{"formula": "interstitial C at the asymmetric 53° grain boundary (12 -10 -2 3)/(-4 -6 10 13) in hcp Ru", "case": "site ranked 77 of 123 from the most stable by a learned potential, 0.77 solute atoms per nm²", "xc": "r2SCAN", "minimum C-Ru distance [Å]": 1.91, "Bader-analysis charge state of the carbon solute (negative = electrons gained) [e]": -0.76, "Voronoi cell volume of the C solute [Å3]": 9.3}